gaseous Al(vinyl)3, name: trivinylaluminium by ωB97X-D3(BJ) -> zero-point vibrational energy (ZPVE) 3.455 eV
an isolated pair of neutral Be and Sb atoms, lowest electronic state found, the interaction energy over the bare nuclei's repulsion by scalar-relativistic r²SCAN (remark: not checked against measurements) -> screening function φ(0.4 Å) 0.113, screening function φ(0.45 Å) 0.0949, screening function φ(0.5 Å) 0.0803, screening function φ(0.6 Å) 0.0572, screening function φ(0.7 Å) 0.0402, screening function φ(0.8 Å) 0.0284
a-GaZnO (Ga:Zn = 2:1), O atom (bonded to 1 Ga and 2 Zn at 1.82 to 1.93 Å), defect-free, quenched sample 1 by LAK on r²SCAN geometries (remark: such values missed their lab check; a learned potential made the glass) -> C_Q (e²qQ/h) of ¹⁷O 4.57 MHz
4H-SiC (P6₃mc), Si_{C} defect, 4H polytype, charge 0, on the C site with 4 Si at 1.89 Å, atom: Si with 4 C at 1.90 Å, 3.2 Å from the defect by r²SCAN ΔSCF (remark: such values missed their lab check; the frozen core may make Si's shifts 10 to 20% too large) -> Si 2p core-level shift relative to the same site in the perfect crystal 0.13 eV, Si 2p XPS chemical shift vs. the mean of all silicon sites in the defect-free crystal 0.11 eV, Si 2p BE shift due to initial-state effects, relative to the same lattice site in the pristine bulk 0.17 eV, screening contribution to the Si 2p binding-energy shift with respect to the corresponding site in the pristine crystal -0.04 eV
Be₁₂Pd (I4/mmm), r2SCAN structure by HSE06 + Boltzmann transport with a constant mean free path (remark: not checked against measurements) -> transverse Lorentz-force magnetoresistance Δρ/ρ (mean over three axes, B × MFP = 100 T nm) 1.3 %, transverse Lorentz-force magnetoresistance Δρ/ρ (mean over three axes, B × MFP = 1000 T nm) 44 %, ordinary (orbital) longitudinal magnetoresistance averaged over three axes at a field–mean-free-path product of 100 T nm 0.31 %, ordinary (orbital) longitudinal magnetoresistance averaged over three axes at a field–mean-free-path product of 1000 T nm 6.9 %
CH₂C(O)CHCO + O → CHC(O)CHCO + OH reaction with all species adsorbed on Co(0001) by rev-vdW-DF2 -> length of the breaking C-H bond in the transition state 1.59 Å, H-O bond length in the transition state (forming bond) 1.26 Å, magnitude of the TS imaginary frequency with the slab atoms held fixed 1618 cm⁻¹, net Bader charge of the adsorbate at the transition state -2.20 e, ZPE correction to the forward barrier -0.17 eV
the gas-phase dissociative ionization e⁻ + CH3CF=CH2 → CH2CFCH2⁺ + H + 2 e⁻, parent molecule: 2-fluoropropene by B2GP-PLYP-D3(BJ)//ωB97X-D3(BJ) (remark: this method's mean absolute error is over its lab check's limit) -> minimum energy thermochemically required for the reaction at 0 K 12.17 eV
amorphous InGaZnO4 of low density (5.53 g/cm³), Ga atom (bonded to 4 O at 1.77 to 1.93 Å), defect-free, quenched sample 4 by LAK on r²SCAN geometries (remark: such values missed their lab check; a learned potential made the glass) -> ⁷¹Ga quadrupolar coupling constant C_Q -26.0 MHz